r2SCAN run on cubic NbCo₄Au intermetallic [F-43m, no. 216] finished: log-log slope of magnetic moment versus volume = 1.05, bulk modulus −V(∂P/∂V) = 200 GPa
r2SCAN run on hexagonal La₂Ag₂GeSi [P-6m2, no. 187] finished: ratio of absorption cross-section to particle volume for a small sphere suspended in water at wavelengths of 400 to 700 nm = 17 μm²/μm³, ratio of absorption cross-section to particle volume for a small sphere suspended in water at wavelengths of 700 to 1350 nm = 4.3 μm²/μm³
r2SCAN run on orthorhombic scandium platinum silicide (Sc₂Pt₄Si₃) [Cmce, no. 64] finished: ρ × λ (worst axis) = 26.5 ×10⁻¹⁶ Ω m²
r2SCAN run on orthorhombic zirconium niobium germanide (ZrNb₂Ge) [Cmcm, no. 63] finished: ratio of absorption cross-section to particle volume for a small sphere suspended in water at wavelengths of 400 to 700 nm = 13 μm²/μm³, ratio of absorption cross-section to particle volume for a small sphere suspended in water at wavelengths of 700 to 1350 nm = 4.2 μm²/μm³
HSE06 run on triclinic C₁₆H₂₆Cl₂N₄O₄Pt [P-1, no. 2] finished: calculated lowest direct bandgap = 2.85 eV, calculated fundamental gap including spin–orbit effects = 2.86 eV, calculated minimum vertical band gap in the presence of SOC = 2.88 eV
r2SCAN run on orthorhombic Ca₃Zn₂In intermetallic [Cmmm, no. 65] finished: stiffness coefficient c44 = 36.6 GPa, stiffness coefficient c55 = 38.8 GPa, stiffness coefficient c66 = 10.0 GPa
r2SCAN run on cubic Hf₆Co₇Ga₁₆ intermetallic [Fm-3m, no. 225] finished: nearest-neighbour bond length d(Co–Ga) = 2.44 Å, nearest-neighbour bond length d(Hf–Ga) = 2.73 Å
r2SCAN+rVV10 shifted to the HSE06 gap run on rhombohedral TlSrSeCl [R3m, no. 160] finished: real part of the refractive index at 589 nm with the electric field perpendicular to c = 2.33, refractive index n_c at 589 nm = 2.31
r2SCAN run on monoclinic MnFe₃Ga₂ intermetallic [C2/c, no. 15] finished: net magnetization = 1.7 Bohr magnetons per atom
HSE06 run on tetragonal radium europium zirconium oxide (RaEuZr₂O₆) [P4/mmm, no. 123] finished: calculated lowest direct bandgap = 2.34 eV
r2SCAN run on hexagonal hafnium palladium phosphide (HfPdP) [P-62m, no. 189] finished: DOS at the Fermi level (SOC included) = 0.50 per eV per atom
r2SCAN run on tetragonal Ti₈Bi₉ intermetallic [P4/nmm, no. 129] finished: g(E_F) = 0.54 per eV per atom
r2SCAN+rVV10 run on monoclinic thallium cerium sulfide (Tl₄CeS₄) [C2/m, no. 12] finished: valence-band density-of-states effective mass = 2.5 mₑ, N_v at 300 K = 1e+20 per cm³, ΔE(VB1–VB2) = 0.00 eV
r2SCAN run on cubic Rh₂ZnGa intermetallic [Fm-3m, no. 225] finished: ΔH_f = -0.7 eV atom⁻¹
r2SCAN+rVV10 run on monoclinic (HBr)(HI) [Cm, no. 8] finished: nearest-neighbour bond length d(H–Br) = 1.46 Å, nearest-neighbour bond length d(H–I) = 1.64 Å
r2SCAN+rVV10 run on chalcopyrite silver gallium selenide finished: EFG V_zz (Se) = -18.3 ×10²¹ V/m², asymmetry parameter of the electric field gradient at Se = 0.79